According to HSE06, Cd on Si's site in Si2CN4 in Aea2 has a distance between Cd and its nearest neighbor N in the -4 charge state of 2.12 Å and a displacement of Cd from the lattice site in charge state -4 of 0.47 Å.